Computed values

Crystal, Space group, System, Method, Formation energy [eV per atom], experimental value
KCu₁₅Ga₁₆Te₃₂, P1, NM calculation, HSEsol, -0.4, -
lanthanum sesquiselenide (La₂Se₃), Pnma, -, HSE06+D3, -2.4, La2Se3 (I-43d): formation enthalpy -933.5 kJ/mol
BiAsSe₃, C2/m, -, r2SCAN+D4, -0.2, -
Ni₆PtSi, Fm3̄m, -, DFT-r2SCAN, -0.2, -